DFT results

According to r2SCAN meta-GGA, a neutral vacancy on the vanadium sublattice in maricite-type AgMgVO4 (V-rich) (remark: ends as another defect, in which one Ag atom has left its own site and ends 0.9 Å from the empty one) has a Δμ_tot of 1 μ_B.

According to r2SCAN meta-GGA, a neutral Ru vacancy in Lu2Ru2O7 (Fd-3m) (Ru-rich) (remark: ends as Lu on Ru's site beside a vacancy of Lu) has a Δμ_tot of 2 μ_B.

According to r2SCAN meta-GGA, a neutral vacancy on the Al sublattice in Cr4AlB6 MAB phase (Al-rich) (remark: ends as Cr on Al's site, 4.2 Å from a vacancy of Cr) has a Δμ_tot of -1.9 μ_B.

At the r2SCAN meta-GGA level, a neutral vacancy on the In sublattice in ZrAl3-type Pd3In (In-rich) (remark: ends as Pd on In's site, 5.0 Å from a vacancy of Pd) shows a Δμ_tot of 0.0 μ_B.